{"formula": "B2 AuCd", "sg": "Pm-3m", "xc": "LDA (VWN)", "D(E) averaged from about 0.2 eV below to about 0.2 eV above EF [states/eV per atom]": 0.249, "mean Fermi speed [10⁵ m/s]": 15.32}
{"formula": "Nb4AsP3", "sg": "C2", "case": "-0.8% isotropic strain within the (001) plane", "xc": "DFT (PBEsol)", "remark": "doubtful", "D(E) averaged from about 0.2 eV below to about 0.2 eV above EF [states/eV per atom]": 0.107}
{"formula": "PdNi2", "sg": "Immm", "case": "under uniaxial strain of -0.75% in the [001] direction", "xc": "AM05", "D(E) averaged from about 0.2 eV below to about 0.2 eV above EF [states/eV per atom]": 1.740, "mean Fermi speed [10⁵ m/s]": 2.309, "spin polarisation of the electronic states near the Fermi level [%]": -82.07, "maximum spin magnetic moment on a single atom [μ_B]": 0.746}
{"formula": "TaNbRu2", "sg": "P4/mmm", "case": "(001) plane strained biaxially by +2.25%, remaining dimensions unchanged", "xc": "DFT (PBEsol)", "D(E) averaged from about 0.2 eV below to about 0.2 eV above EF [states/eV per atom]": 0.941, "mean in-plane stress σ∥ (positive = tensile) [GPa]": 11.49}
{"formula": "Tl3Ge", "sg": "P63/mmc", "xc": "DFT (PBE)", "remark": "doubtful: it relaxed to a cell whose proportions differ from the given one's by over 8%", "D(E) averaged from about 0.2 eV below to about 0.2 eV above EF [states/eV per atom]": 0.483}
{"formula": "Ru3PtNiSi5", "sg": "P4mm", "xc": "DFT (PBEsol)", "D(E) averaged from about 0.2 eV below to about 0.2 eV above EF [states/eV per atom]": 0.256}
{"formula": "Ti4Cu5Ni", "sg": "P4/mmm", "case": "using the Ti4Co5Ni cell parameters", "xc": "DFT (PBE)", "remark": "doubtful", "D(E) averaged from about 0.2 eV below to about 0.2 eV above EF [states/eV per atom]": 0.895, "maximum spin magnetic moment on a single atom [μ_B]": 0.533}
{"formula": "Sr2TaSnO6", "sg": "P4/mmm", "xc": "rVV10", "remark": "doubtful", "D(E) averaged from about 0.2 eV below to about 0.2 eV above EF [states/eV per atom]": 0.110}
{"formula": "CoFe2", "sg": "Fmmm", "case": "-2% isotropic strain within the (001) plane", "xc": "DFT (PBE)", "remark": "doubtful", "D(E) averaged from about 0.2 eV below to about 0.2 eV above EF [states/eV per atom]": 0.646}
{"formula": "PdTe2", "sg": "P-3m1", "case": "at 2 GPa", "xc": "DFT-LDA", "D(E) averaged from about 0.2 eV below to about 0.2 eV above EF [states/eV per atom]": 0.486, "mean Fermi speed [10⁵ m/s]": 6.659}
{"formula": "SrPd2As2", "sg": "I4/mmm", "xc": "r2SCAN meta-GGA", "D(E) averaged from about 0.2 eV below to about 0.2 eV above EF [states/eV per atom]": 0.390}
{"formula": "LiRuSc2", "sg": "Fm-3m", "xc": "r2SCAN meta-GGA", "D(E) averaged from about 0.2 eV below to about 0.2 eV above EF [states/eV per atom]": 0.683, "mean Fermi speed [10⁵ m/s]": 4.110}